compound	symmetry	case	theory	remark	result
vanadium disilicide	P6222	off-center C on the V site	r2SCAN	-	relaxation volume (243-site supercell) 2.1 Å³; distance from the defect atom to the nearest Si atom 1.83 Å; displacement of the C defect atom from the center of its site 1.15 Å; Bader charge of the C defect atom -2.65 e
dissociation of adsorbed SiCl4 into adsorbed SiCl3 and an adsorbed Cl atom on Ni-terminated δ-Ni2Si(100) (axes b < a < c)	-	-	optB88-vdW//rev-vdW-DF2	the same calculation in rev-vdW-DF2 missed its lab check; the saddle is mainly another motion than the bond's breaking	activation barrier from the adsorbed reactant 0.44 eV; energy of the transition state relative to the gas-phase reactant -0.55 eV
interstitial H in a stack of amorphous Al2O3 between W(110) electrodes	-	8.7 Å from the electrode's outer plane at interface 1, in the amorphous Al2O3, 8.8×10¹³ per cm²	LAK	one site in one model; a lone defect's would differ; only one void was searched; not checked against measurements	formation energy at the electrode's Fermi level (against H2 molecules) 1.43 eV
amorphous InGaZnO4 of low density (5.53 g/cm³)	-	O atom (bonded to 1 Ga and 2 Zn; 3.88 Å from the defect) at an O vacancy (charge +2; the missing O was bonded to 1 In, 1 Ga and 2 Zn; nearest metals Ga at 2.4 Å, In at 2.5 Å, Zn at 2.5 Å, Zn at 2.8 Å and Ga at 3.2 Å)	r2SCAN	not checked against measurements; a learned potential made the glass; without the cell's charged background, about 0.2 eV higher per unit of positive charge; with the core hole its sign may differ	initial-state O 1s binding-energy shift (relative to its element's mean in the defect-free film) -0.06 eV; initial-state O 1s binding-energy shift (relative to the same atom without the defect) 0.06 eV